Calculated properties

r2SCAN+U run on MgNi2O4 in I41/a, #88 finished: hull distance = 33 meV/atom, crystallographic density Dx = 4.92 g/cc